Computed values

[DFT-r2SCAN] Si (Fd3̄m), ordered alloy with Sn substituting for 1 of 16 Si atoms, Si₁₅Sn (F4̄3m), uncharged cell, pure shear stress on (111) along [112̄], other stresses zero (remark: not checked against measurements; earlier instabilities weren't tested): ideal shear strength τ_max (first peak of true stress vs. strain) = 8.23 GPa, critical engineering shear strain at the stress peak = 38.5 %, change in ideal shear strength relative to the pure host = -13.0 %
[DFT-PBEsol] B2 Zr1 (P6/mmm), structure type AlB₂, shear plane (0001), shear direction [21̄1̄0], other σ_ij = 0 (remark: the same calculation in r2SCAN missed its lab check; in r2SCAN an instability sets in before the peak): ideal shear strength τ_max (first peak of true stress vs. strain) = 44.1 GPa
[DFT-r2SCAN] As1 Ga1 (F4̄3m), ordered alloy with B substituting for 1 of 8 Ga atoms, Ga₇BAs₈ (F4̄3m), uncharged cell, pure shear stress on (111) along [112̄], other stresses zero (remark: not checked against measurements; earlier instabilities weren't tested): ideal shear strength τ_max (first peak of true stress vs. strain) = 6.52 GPa, critical engineering shear strain at the stress peak = 31.5 %, change in ideal shear strength relative to the pure host = 2.5 %
[DFT-PBEsol] Ru (P6₃/mmc), under (101̄0)[1̄21̄0] shear, all other stress components relaxed (remark: the same calculation in r2SCAN missed its lab check; in r2SCAN an instability sets in before the peak): ideal shear strength τ_max (first peak of true stress vs. strain) = 24.6 GPa
[DFT-r2SCAN] Al1 N1 (P6₃mc), wurtzite phase, under pure shear stress on the (112̄0) plane in the [0001] direction (remark: this method missed its lab check; in r2SCAN an instability sets in before the peak): ideal shear strength τ_max (first peak of true stress vs. strain) = 28.7 GPa, ideal-strength-to-shear-modulus ratio = 0.231
[DFT-r2SCAN] Ca1 F2 (Fm3̄m), CaF2-type, under pure shear stress on (111) along [112̄] (remark: this method missed its lab check; in r2SCAN an instability sets in before the peak): ideal shear strength τ_max (first peak of true stress vs. strain) = 10.1 GPa, ideal-strength-to-shear-modulus ratio = 0.203
[DFT-r2SCAN] Si2 Ti1 (Fddd), structure type C54, axis convention c > a > b, shear plane (011), shear direction [01̄1], other σ_ij = 0 (remark: this method missed its lab check): ideal shear strength τ_max (first peak of true stress vs. strain) = 21.0 GPa, ideal-strength-to-shear-modulus ratio = 0.149
[RPBE] Ga1 N1 (P6₃mc), wurtzite phase, under pure shear stress on the (112̄2) plane in the [1̄1̄23] direction (remark: the same calculation in r2SCAN missed its lab check): ideal shear strength τ_max (first peak of true stress vs. strain) = 18.8 GPa
[DFT-r2SCAN] RuAl (Pm-3m), in shear on (112) along [11-1], other stresses relaxed (remark: this method missed its lab check; run without spin, though a magnetic state lies lower at the highest stress; in r2SCAN an instability sets in before the peak): ideal shear strength τ_max (first peak of true stress vs. strain) = 21.4 GPa, ideal-strength-to-shear-modulus ratio = 0.208
[DFT-PBEsol] Ta (Im3̄m), under (123)[111̄] shear, all other stress components relaxed (remark: the same calculation in r2SCAN missed its lab check; the functionals may not fail in the same way): ideal shear strength τ_max (first peak of true stress vs. strain) = 10.1 GPa
[DFT-PBEsol] Au (Fm3̄m), under (111)[1̄1̄2] shear, all other stress components relaxed (remark: the same calculation in r2SCAN missed its lab check; in r2SCAN an instability sets in before the peak): ideal shear strength τ_max (first peak of true stress vs. strain) = 2.72 GPa
[RPBE] Al (Fm3̄m), under (110)[001] shear, all other stress components relaxed (remark: the same calculation in r2SCAN missed its lab check; in r2SCAN an instability sets in before the peak): ideal shear strength τ_max (first peak of true stress vs. strain) = 7.43 GPa